HSE06 run on Na4SnSe4 (P-421c), (001) surface, 14.5 Å film finished: E_vac − E_CBM = 3.72 eV
N12-SX run on Tl₂TiO₃ (Pnma), (100) surface, 6.3-Å-thick slab finished: ionization energy = 5.58 eV
r2SCAN run on NiCu₄Al₅ (P4/mmm) finished: lattice parameter a = 2.950 Å, c-axis lattice parameter = 14.53 Å, crystal density = 5.878 g/cm3, average nearest-neighbor distance = 2.529 Å, minimum nearest-neighbour distance = 2.489 Å
r2SCAN run on Mo4Rh5Zn (P4/mmm), (110) surface, 7.7 Å film finished: density of electronic states g(E) within roughly 0.2 eV on either side of the Fermi level = 0.983 states/eV per atom